Calculated properties

Task: estimate the r²SCAN+rVV10 result for Li<sub>2</sub>HgOCl<sub>2</sub> (space group Cmc2<sub>1</sub>).
Answer: energy of formation -1.6 eV per atom